DFT-r2SCAN run on C2 La3 Sn1 in I4/mmm finished: density = 6.222 g/cc, nearest-neighbor distance averaged over all atoms = 2.543 angstrom, lattice constant a = 5.317 angstrom, unit-cell parameter c = 10.56 angstrom, average distance from the C site to its 5 nearest neighbors = 2.605 angstrom
DFT-r2SCAN run on Ge1 In1 Te2 in Fd-3m finished: density = 6.481 g/cc, nearest-neighbor distance averaged over all atoms = 3.026 angstrom, lattice constant a = 12.20 angstrom
DFT-PBEsol run on Ga1 Pu1 in Cmmm finished: density = 13.06 g/cc, nearest-neighbor distance averaged over all atoms = 2.996 angstrom, lattice constant a = 4.228 angstrom, lattice parameter b = 4.245 angstrom, unit-cell parameter c = 4.445 angstrom, average distance from the Ga site to its 2 nearest neighbors = 2.996 angstrom
DFT-PBEsol run on Co5 Mo2 Ni1 in Amm2 finished: density = 10.17 g/cc, nearest-neighbor distance averaged over all atoms = 2.464 angstrom, lattice constant a = 4.040 angstrom, lattice parameter b = 5.064 angstrom, unit-cell parameter c = 8.700 angstrom, average distance from the Ni site to its 12 nearest neighbors = 2.504 angstrom
DFT-r2SCAN run on Ag8 Ge1 in I4/mmm finished: density = 9.974 g/cc, nearest-neighbor distance averaged over all atoms = 2.887 angstrom, lattice constant a = 8.782 angstrom, unit-cell parameter c = 4.039 angstrom, average distance from the Ag site to its 12 nearest neighbors = 2.904 angstrom
r2SCAN+D3(BJ) run on Ag2 F12 Mg1 in P-4m2 finished: density = 3.594 g/cc, nearest-neighbor distance averaged over all atoms = 1.929 angstrom, lattice constant a = 5.850 angstrom, unit-cell parameter c = 6.319 angstrom, average distance from the Ag site to its 6 nearest neighbors = 1.909 angstrom
DFT-r2SCAN run on Ni1 Ti1 Y1 in Pnma finished: density = 5.681 g/cc, nearest-neighbor distance averaged over all atoms = 2.458 angstrom, lattice constant a = 6.884 angstrom, lattice parameter b = 4.447 angstrom, unit-cell parameter c = 7.466 angstrom, mean first-shell distance at the Y site = 2.687 angstrom
r2SCAN+D3(BJ) run on F2 Kr1 in P42/mnm, at 4 GPa finished: density = 3.982 g/cc, nearest-neighbor distance averaged over all atoms = 1.885 angstrom, closest interatomic contact involving krypton = 1.885 angstrom; vs measured: F2 Kr1 (tetragonal) at ambient pressure: density 3.24 g/cm³ (298 K)
DFT-r2SCAN run on Mn2Pd5Si in Pbam (remark: not the ground state) finished: density = 9.558 g/cc, nearest-neighbor distance averaged over all atoms = 2.559 angstrom, lattice constant a = 5.425 angstrom, lattice parameter b = 10.52 angstrom, unit-cell parameter c = 4.080 angstrom, average distance from the Pd site to its 12 nearest neighbors = 2.771 angstrom
DFT-r2SCAN run on MoPdTe4 in P21/c finished: density = 8.068 g/cc, nearest-neighbor distance averaged over all atoms = 2.703 angstrom, lattice constant a = 6.600 angstrom, lattice parameter b = 6.662 angstrom, unit-cell parameter c = 6.673 angstrom, β (conventional cell) = 90.35 deg
DFT-r2SCAN run on Co4 Cr3 Fe1 in P21/m finished: density = 8.999 g/cc, nearest-neighbor distance averaged over all atoms = 2.403 angstrom, lattice constant a = 5.826 angstrom, lattice parameter b = 4.876 angstrom, unit-cell parameter c = 5.837 angstrom, β (conventional cell) = 94.98 deg
DFT-PBEsol run on cubic Laves phase CaNi2 finished: density = 5.927 g/cc, nearest-neighbor distance averaged over all atoms = 2.642 angstrom, lattice constant a = 7.067 angstrom, average distance from the Ca site to its 16 nearest neighbors = 2.962 angstrom; vs measured: a = 7.239 Å (MgCu2 type, X-ray diffraction)
DFT-r2SCAN run on Ni3 P2 in P-4m2 finished: density = 6.563 g/cc, nearest-neighbor distance averaged over all atoms = 2.193 angstrom, lattice constant a = 3.227 angstrom, unit-cell parameter c = 5.784 angstrom, mean first-shell distance at the Ni site = 2.292 angstrom
DFT-r2SCAN run on C1 Mo1 N1 Nb1 in C2/m finished: density = 8.225 g/cc, nearest-neighbor distance averaged over all atoms = 2.127 angstrom, lattice constant a = 10.35 angstrom, lattice parameter b = 3.158 angstrom, unit-cell parameter c = 5.414 angstrom, β (conventional cell) = 101.2 deg
DFT-PBEsol run on As1 Nd1 P1 Ru2 in I4mm finished: density = 8.923 g/cc, nearest-neighbor distance averaged over all atoms = 2.501 angstrom, lattice constant a = 4.073 angstrom, average distance from the Nd site to its 22 nearest neighbors = 3.418 angstrom
DFT-HSE06 run on Rb4BeAsP in Cm finished: density = 2.880 g/cc, nearest-neighbor distance averaged over all atoms = 2.850 angstrom, lattice constant a = 10.21 angstrom, lattice parameter b = 17.68 angstrom, unit-cell parameter c = 9.397 angstrom, β (conventional cell) = 111.2 deg